Computed values

monoclinic TiSn$_2$S$_2$Se$_4$ (Cm), P dopant on a Se site (site 1 of 4), 1 in every 12 substituted by rVV10 -> substitution energy 1.44 eV
MnB4, (010) film, about 11 Å thick, with C for the outermost B by HISS (remark: doubtful) -> density of states within about 0.2 eV of the Fermi energy 0.095 states/eV per atom
rhombohedral GdNi$_3$PdIn (R3m) by SevenNet-0 (machine-learned potential) -> K$_0$ 119 GPa
Y3RhAl3Sn2 (P-62m), (10-10) surface, 12.4 Å film by r²SCAN -> workfunction 3.36 eV
LaIrSn3 (I4mm), (100) surface, 9.5 Å film by HSE12s (remark: doubtful) -> density of states within about 0.2 eV of the Fermi energy 0.402 states/eV per atom
monoclinic BeCu$_2$GeS$_4$ (C2) by MS2 (remark: doubtful) -> average electron effective mass 0.42 mₑ
rhombohedral CaCoNi$_2$Ga$_4$ (R$\bar{3}$m) by HSE -> density of states within about 0.2 eV of the Fermi energy 0.388 states/eV per atom
Ta3Pt4 (I4/mmm), (110) surface, 9.5 Å film by HSE -> density of states within about 0.2 eV of the Fermi energy 0.408 states/eV per atom